DFT results

Cd1 F6 Ni1 (R-3, no. 148), substitutional silver impurity at the cadmium site, 1/4 substitution
functional: r²SCANh
remark: doubtful
computed largest energy gap near the Fermi level: 0.842 eV

As2 In1 K2 Na1 (C2/c, no. 15), substitutional germanium impurity at the arsenic site, 1/8 substitution
functional: evGW@r²SCAN
computed largest energy gap near the Fermi level: 0.627 eV
computed HOMO-LUMO gap: 0.627 eV